DFT results

Compound, System, Theory, Remark, Result
α-quartz silica, "Li-Mg pair (Li_i–Mg_Si), total magnetic moment 2 μB for q = +1 and 1 μB for q = 0", HSE, the spin is unsure; such values missed their lab check, "Franck–Condon shift dFC in charge state +1, from the geometry of charge state 0 1.13 eV; Huang–Rhys factor for lattice relaxation after the charge-state change 0 → +1, evaluated in charge state +1 22; effective phonon energy ħΩ in charge state +1, along the +1/0 configuration coordinate 41 meV; Franck–Condon shift dFC in charge state 0, from the geometry of charge state +1 1.12 eV; Huang–Rhys factor for lattice relaxation after the charge-state change +1 → 0, evaluated in charge state 0 19; effective phonon energy ħΩ in charge state 0, along the +1/0 configuration coordinate 49 meV"
paraguanajuatite (bismuth selenide), "B at the Se position, 3a site, CN = 6 (Bi), d_avg = 3.07 Å", DD-RSH-CAM, "spin-orbit coupling matters here, and is left out; an unsure finite-size correction; this method missed its lab check", charge-state transition level (5+/3+) referenced to the VBM 0.43 eV; charge-state transition level (5+/3+) under the CBM 0.32 eV
amorphous phase of In-Ga-Zn-O with 3:2:1 cation stoichiometry, "O atom (neighbours Ga at 1.86 Å (which has 4 O), In at 2.24 Å (5 O), In at 2.26 Å (7 O), In at 2.32 Å (5 O)), quenched structure 6, no defects, broadening of 1 eV, energy axis shifted so the ZnO peak matches experiment", r²SCAN with half a core hole, not checked against measurements; a learned potential made the glass, oxygen K-edge photoabsorption cross section at peak 1 of 3 1.11 Mb; O K-edge absorption cross section at the 2nd of 3 peaks 0.74 Mb; O K-edge absorption cross section at the 3rd of 3 peaks 0.97 Mb
the reaction Ti(N(CH3)2)2Cl2* → Ti(N(CH3)2)2Cl* + Cl* on Si-terminated C54-TiSi2(111) precovered with 7.3 CH3 per nm², 1.36 nm² cell, rev-vdW-DF2, "this method missed its lab check on clean surfaces' barriers; the layer has a lower arrangement that the search missed; the surface itself rearranges; counts from the reactant's rearranged layer; the top may be too high, as its layer is in a higher form than the reactant's; may include a further rebuilding of the surface; it binds differently on the clean surface", "transition-state destabilisation relative to the clean surface, both energies referenced to the gas (positive = less stable) 2.02 eV"